Calculated properties

| Formula | Case | Method | Remark | ΔIP vs. bare film (bulk VBM reference, mean of both surfaces) [eV] |
|---|---|---|---|---|
| unsupported (001) nanosheet comprising 6 cationic layers of antipolar Pbca-ZrO₂ | indexed on a 10.1 × 5.3 × 5.1 Å cell, with 2 H2O taken up on each face per 53 Å² cell | r2SCAN+rVV10 | not checked against measurements; the bare film is only metastable; sensitive to the arrangement of H | -0.76 |